According to DFT-r2SCAN, KZn(HPO₄)(H₂PO₄)·H₂O in P1̄ has an elastic constant (C24) of -0.4 GPa, an elastic constant (C25) of -1.4 GPa, an elastic constant (C26) of -2.3 GPa, an elastic constant (C34) of -6.8 GPa, an elastic constant (C35) of 2.0 GPa and an elastic constant (C36) of -7.6 GPa. At the DFT-r2SCAN level, K₂CeTeO₆ in Fm3̄m shows an elastic constant (C11) of 287 GPa, an elastic constant (C12) of 64.7 GPa and an elastic constant (C44) of 60.0 GPa. According to DFT-r2SCAN, Ba2LaNbO6 in C2/m has an elastic constant (C46) of -9.0 GPa. According to DFT-r2SCAN, potassium dititanate (K₂Ti₂O₅) in C2/m has an elastic constant (C11) of 116 GPa, an elastic constant (C12) of 83.1 GPa, an elastic constant (C13) of 32.6 GPa, an elastic constant (C22) of 148 GPa, an elastic constant (C23) of 50.8 GPa and an elastic constant (C33) of 80.2 GPa. According to r2SCAN+rVV10, gibbsite ATH has an elastic constant (C11) of 134 GPa, an elastic constant (C12) of 68.0 GPa, an elastic constant (C13) of 9.3 GPa, an elastic constant (C22) of 150 GPa, an elastic constant (C23) of 5.9 GPa and an elastic constant (C33) of 142 GPa. According to r2SCAN+U, Fe(SeO₃)₂ in P2₁/c has an elastic constant (C46) of 6.8 GPa. At the r2SCAN+rVV10 level, C₂H₆NI₂ in P1̄ shows an elastic constant (C44) of 6.1 GPa, an elastic constant (C55) of 7.6 GPa, an elastic constant (C66) of 9.8 GPa, an elastic constant (C14) of 6.9 GPa, an elastic constant (C15) of -7.2 GPa and an elastic constant (C16) of -7.6 GPa. At the DFT-r2SCAN level, B2 ScPd shows an elastic constant (C11) of 167 GPa, an elastic constant (C12) of 98.6 GPa and an elastic constant (C44) of 43.4 GPa. At the r2SCAN+rVV10 level, Ag4Hg3Sn2Se9 in P1 shows an elastic constant (C44) of 8.4 GPa, an elastic constant (C55) of 8.9 GPa, an elastic constant (C66) of 12.7 GPa, an elastic constant (C14) of -0.8 GPa, an elastic constant (C15) of -3.9 GPa and an elastic constant (C16) of 2.0 GPa. At the DFT-r2SCAN level, Ba₂Ru₂As₂N in C2/m shows an elastic constant (C11) of 174 GPa, an elastic constant (C12) of 47.8 GPa, an elastic constant (C13) of 42.2 GPa, an elastic constant (C22) of 124 GPa, an elastic constant (C23) of 54.0 GPa and an elastic constant (C33) of 95.3 GPa. According to DFT-r2SCAN, GaCr3N2 in Cmcm has an elastic constant (C11) of 355 GPa, an elastic constant (C12) of 90.0 GPa, an elastic constant (C13) of 102 GPa, an elastic constant (C22) of 305 GPa, an elastic constant (C23) of 90.9 GPa and an elastic constant (C33) of 355 GPa. At the r2SCAN+rVV10 level, Sr₃SnSe₄ in Pmm2 shows an elastic constant (C11) of 84.0 GPa, an elastic constant (C12) of 14.1 GPa, an elastic constant (C13) of 38.6 GPa, an elastic constant (C22) of 111 GPa, an elastic constant (C23) of 12.9 GPa and an elastic constant (C33) of 75.6 GPa. According to DFT-r2SCAN, Ba₃Sr₄Mg₂ in C2/m has an elastic constant (C46) of 0.5 GPa. According to DFT-r2SCAN, magnesium selenate (MgSeO₄) in Pnma has an elastic constant (C11) of 172 GPa, an elastic constant (C12) of 39.7 GPa, an elastic constant (C13) of 57.6 GPa, an elastic constant (C22) of 95.9 GPa, an elastic constant (C23) of 26.3 GPa and an elastic constant (C33) of 109 GPa. At the r2SCAN+rVV10 level, Rb₄Ag₂SbAs in Amm2 shows an elastic constant (C44) of 3.5 GPa, an elastic constant (C55) of 18.0 GPa and an elastic constant (C66) of 6.0 GPa. At the r2SCAN+rVV10 level, Sr₂Ca₂As₂O in I4/mmm shows an elastic constant (C11) of 129 GPa, an elastic constant (C12) of 30.2 GPa, an elastic constant (C13) of 25.5 GPa, an elastic constant (C33) of 113 GPa, an elastic constant (C44) of 36.9 GPa and an elastic constant (C66) of 52.2 GPa. According to DFT-r2SCAN, ZrTi₅N₆ in C2/m has an elastic constant (C46) of 27.7 GPa. According to DFT-r2SCAN, Cr₃Rh₅ in Amm2 has an elastic constant (C44) of 122 GPa, an elastic constant (C55) of 76.7 GPa and an elastic constant (C66) of 94.1 GPa. At the DFT-r2SCAN level, BiCuO(AsO4) in P-1 shows an elastic constant (C24) of 10.6 GPa, an elastic constant (C25) of 2.7 GPa, an elastic constant (C26) of -38.3 GPa, an elastic constant (C34) of 11.8 GPa, an elastic constant (C35) of 24.7 GPa and an elastic constant (C36) of 17.2 GPa. At the DFT-r2SCAN level, La₂PtZnIn in P2₁/m shows an elastic constant (C44) of 31.4 GPa, an elastic constant (C55) of 31.0 GPa, an elastic constant (C66) of 31.4 GPa, an elastic constant (C15) of 4.0 GPa, an elastic constant (C25) of 6.3 GPa and an elastic constant (C35) of 2.5 GPa. At the DFT-r2SCAN level, Pt₉ZnIn₂ in P4/mmm shows an elastic constant (C11) of 289 GPa, an elastic constant (C12) of 194 GPa, an elastic constant (C13) of 192 GPa, an elastic constant (C33) of 287 GPa, an elastic constant (C44) of 89.3 GPa and an elastic constant (C66) of 91.1 GPa. According to DFT-r2SCAN, rubidium chlorochromate (RbCrO₃Cl) in P2₁/c has an elastic constant (C11) of 23.4 GPa, an elastic constant (C12) of 10.4 GPa, an elastic constant (C13) of 7.5 GPa, an elastic constant (C22) of 37.4 GPa, an elastic constant (C23) of 7.8 GPa and an elastic constant (C33) of 31.2 GPa. At the DFT-r2SCAN level, SrMn₂P₂ in I4/mmm shows an elastic constant (C11) of 134 GPa, an elastic constant (C12) of 18.8 GPa, an elastic constant (C13) of 29.4 GPa, an elastic constant (C33) of 84.9 GPa, an elastic constant (C44) of 15.8 GPa and an elastic constant (C66) of 42.1 GPa. At the r2SCAN+rVV10 level, LaSb₃S₆ in P2₁/m shows an elastic constant (C46) of 6.4 GPa. At the r2SCAN+rVV10 level, AsSe₂ in C2 shows an elastic constant (C44) of 4.7 GPa, an elastic constant (C55) of 5.2 GPa, an elastic constant (C66) of 18.7 GPa, an elastic constant (C15) of 2.0 GPa, an elastic constant (C25) of -0.9 GPa and an elastic constant (C35) of -1.4 GPa. According to DFT-r2SCAN, Mg₂Co₃Ga in R3̄m has an elastic constant (C11) of 226 GPa, an elastic constant (C12) of 77.6 GPa, an elastic constant (C13) of 53.0 GPa, an elastic constant (C33) of 236 GPa, an elastic constant (C44) of 55.3 GPa and an elastic constant (C14) of 9.7 GPa. At the r2SCAN+rVV10 level, magnesium fluoroborate (Mg(BF₄)₂) in C2/m shows an elastic constant (C44) of 30.7 GPa, an elastic constant (C55) of 37.0 GPa, an elastic constant (C66) of 34.8 GPa, an elastic constant (C15) of 13.7 GPa, an elastic constant (C25) of -17.3 GPa and an elastic constant (C35) of 0.8 GPa. At the r2SCAN+rVV10 level, BaCa2Se3 in P-3m1 shows an elastic constant (C11) of 84.0 GPa, an elastic constant (C12) of 25.8 GPa, an elastic constant (C13) of 33.1 GPa, an elastic constant (C33) of 83.7 GPa, an elastic constant (C44) of 39.2 GPa and an elastic constant (C14) of 10.4 GPa. At the DFT-r2SCAN level, manganese distannide (MnSn₂) in Fddd shows an elastic constant (C11) of 96.2 GPa, an elastic constant (C12) of 33.3 GPa, an elastic constant (C13) of 29.3 GPa, an elastic constant (C22) of 104 GPa, an elastic constant (C23) of 22.1 GPa and an elastic constant (C33) of 119 GPa. At the r2SCAN+rVV10 level, Ca4PBr5 in C2/m shows an elastic constant (C11) of 67.5 GPa, an elastic constant (C12) of 10.6 GPa, an elastic constant (C13) of 9.4 GPa, an elastic constant (C22) of 60.4 GPa, an elastic constant (C23) of 17.4 GPa and an elastic constant (C33) of 41.7 GPa. At the r2SCAN+rVV10 level, Sr3Au4Bi2 in C2/m shows an elastic constant (C44) of 23.9 GPa, an elastic constant (C55) of 30.7 GPa, an elastic constant (C66) of 21.6 GPa, an elastic constant (C15) of -13.4 GPa, an elastic constant (C25) of -24.1 GPa and an elastic constant (C35) of -13.4 GPa. At the DFT-r2SCAN level, WMoPt₂ in Pmm2 shows an elastic constant (C11) of 575 GPa, an elastic constant (C12) of 163 GPa, an elastic constant (C13) of 188 GPa, an elastic constant (C22) of 610 GPa, an elastic constant (C23) of 191 GPa and an elastic constant (C33) of 519 GPa.